Task: estimate the r2SCAN result for Cr1 Pd1 Rh2 (P4/mmm, tetragonal).
Answer: abs. cross section per particle volume (small sphere in water, 400–700 nm) 9.8 μm²/μm³ and abs. cross section per particle volume (small sphere in water, 700–1350 nm) 2.3 μm²/μm³